Calculated properties

We ran WC on a (110) slab of YAlSi [No. 63] (film thickness 11.1 Å) (remark: doubtful: it includes the strain energy of another functional's geometry) and found that its surface formation energy is 1.63 J m-2.
When a (100) slab of NbGa$_{3}$ [No. 139] (film thickness 7.7 Å) is calculated with WC (remark: doubtful: it includes the strain energy of another functional's geometry), the surface formation energy is 1.76 J m-2.
We ran optB88-vdW on a sheet of MoSTe [P-3m1] (2 layers) and found that its CBM depth below vacuum is 5.21 eV.
When a 2D sheet of ordered MoS$_{1.5}$Se$_{0.5}$ [No. 10] (2-layer-thick film) is calculated with DFT-r2SCAN (remark: doubtful), the electron effective mass m* is 0.77 m_e.
When a neutral aluminum monovacancy ($\mathrm{V_{Al}}$) (10-fold site) in RuCuAl$_{4}$ [No. 166] (24-atom simulation cell) is calculated with BLYP, the N(E) within ~0.4 eV of E$_{F}$ is 0.446 states/eV per atom.
When PtCu$_{4}$Al$_{2}$ [No. 160] is calculated with DFT-PBEsol, the a-axis length is 2.698 Å and the c lattice constant is 43.52 Å.
When the (100) surface of FeCoB2 [Pmn21] (7.5 Å film) is calculated with DFT-PBE, the N(E) within ~0.2 eV of E$_{F}$ is 0.606 states/eV per atom, the spin polarization near E$_{F}$ is -50.09 % and the max. atomic spin moment m$_{s}$ is 1.935 μ_B.
When arsenic replacing sulfur ($\mathrm{As_{S}}$) in wurtzite magnesium monosulfide (x_As = 2.78%) is calculated with DFT-r2SCAN, the calculated widest DOS gap near the Fermi level E$_{F}$ is 2.459 eV and the calculated ε(lowest unoccupied) − ε(highest occupied) is 0.725 eV.